Computed values

crystal & functional & remark & calculated min. direct gap [eV] \\
\hline
orthorhombic perovskite NdVO$_3$ & r2SCAN & 4f levels left out & 0.71 \\